First-principles data

Ta diffusion along the Σ9 (114)[1-10] STGB in bcc Mo was studied in r2SCAN (remark: this method missed its lab check; may depend on the cell's width), where its migration barrier of the Ta interstitial or interstitialcy (along [1-10]) equals 1.94 eV.
Ta diffusion along the coincidence interface of Mo(001) with TiN(001) (lattices matched 8:9 by surface cells, in-plane rotation 45°, TiN lattice strained to fit by -0.7% and -0.7%) was studied in PBEsol (remark: the same calculation in r2SCAN missed its lab check; an idealized interface; may depend on the cell's width), where its migration barrier of the Ta interstitial or interstitialcy (along [010]) equals 1.87 eV and its migration barrier of the Ta interstitial or interstitialcy (along [-100]) equals 1.87 eV.